First-principles data

RbCu$_2$(CN)$_3$·H$_2$O (No. 14)
functional: r2SCAN+rVV10
mean net atomic charge of Rb from Bader analysis: 0.89 e
mean net atomic charge of Cu from Bader analysis: 0.74 e
mean net atomic charge of C from Bader analysis: 0.73 e
mean net atomic charge of O from Bader analysis: -1.22 e
mean net atomic charge of N from Bader analysis: -1.51 e
mean net atomic charge of H from Bader analysis: 0.60 e

Y2Pd3ZnGa4 (P-4m2)
functional: r2SCAN
mean net atomic charge of Y from Bader analysis: 1.78 e
mean net atomic charge of Pd from Bader analysis: -1.16 e
mean net atomic charge of Zn from Bader analysis: -0.08 e
mean net atomic charge of Ga from Bader analysis: 0.00 e

Sc3CSe (P21/m)
functional: r2SCAN
mean net atomic charge of Sc from Bader analysis: 1.34 e
mean net atomic charge of C from Bader analysis: -2.42 e
mean net atomic charge of Se from Bader analysis: -1.59 e

CaZn7O8 (P3m1)
functional: r2SCAN
mean net atomic charge of Ca from Bader analysis: 1.53 e
mean net atomic charge of Zn from Bader analysis: 1.27 e
mean net atomic charge of O from Bader analysis: -1.31 e